Calculated properties

compound, method, remark, log10 of the desorption rate constant in s⁻¹ (200 °C), log10 of the desorption rate constant in s⁻¹ (300 °C), log10 of the desorption rate constant in s⁻¹ (400 °C)
cyclo[CH2CH2CH2CH2CHCH] adsorbed on Cu(111), detailed balance with unit sticking on rev-vdW-DF2, this method missed its lab check on binding energies, 10.0, 11.0, 11.7
atomic I adsorbed on Si-terminated C54-TiSi2(111), detailed balance with unit sticking on r2SCAN+rVV10//rev-vdW-DF2, the same calculation in rev-vdW-DF2 missed its lab check on binding energies, -11.9, -7.4, -4.3